DFT results

r²SCAN run on NiAl(110) / cubic 3C-SiC(111) (Si-terminated) coincidence interface containing interstitial H, area per solute 1.16 nm², supercell with 10:14 surface cells, rotation angle 10.9°, in-plane strains in SiC of 1.4% and -0.6% (remark: not checked against measurements; an idealized interface, with no sites tried inside the SiC; includes a transfer of charge that parted faces wouldn't have) finished: free-surface segregation energy from an interstitial site in bulk NiAl (negative if bound) (solute on the SiC fracture surface) = -2.29 eV
r²SCAN+rVV10 run on interstitial O at the coincidence interface of NiAl(110) with two sheets of graphene, one solute atom in 1.04 nm², cells matched 9:20 at the surfaces, in-plane twist 30°, graphene strains 0.8% and -1.2% (remark: not checked against measurements; an idealized interface, with no sites tried inside the graphene) finished: free-surface segregation energy from an interstitial site in bulk NiAl (negative if bound) (solute on the graphene fracture surface) = 1.61 eV
r²SCAN run on interstitial H at the metastable form of the coincidence interface of NiAl(110) with N-terminated wurtzite AlN(000-1), area per solute 0.93 nm², supercell with 8:11 surface cells, rotation angle 12.4°, in-plane strains in AlN of 3.7% and -2.7% (remark: not checked against measurements; an idealized interface, with no sites tried inside the AlN; the clean interface may be only metastable; the conductor would break within itself first; the fracture surfaces are metastable) finished: free-surface segregation energy from an interstitial site in bulk NiAl (negative if bound) (solute on the NiAl fracture surface) = -1.50 eV
r²SCAN run on interstitial B at the coincidence interface of NiAl(110) with bcc Ta(110), 1 solute per 0.70 nm², 2:3 surface unit cell match, twist angle 0°, Ta strain 0.1% and 0.1% (remark: not checked against measurements; an idealized interface, with no sites tried inside the Ta; the conductor would break within itself first) finished: free-surface segregation energy from an interstitial site in bulk NiAl (negative if bound) (solute on the NiAl fracture surface) = -2.31 eV
r²SCAN run on interstitial F at the NiAl(110)/Ru(0001) coincidence interface, 1 solute per 0.93 nm², 8:15 surface unit cell match, twist angle 30°, Ru strain -0.2% and -2.2% (remark: not checked against measurements; an idealized interface, with no sites tried inside the Ru; the conductor would break within itself first) finished: free-surface segregation energy from an interstitial site in bulk NiAl (negative if bound) (solute on the Ru fracture surface) = -3.25 eV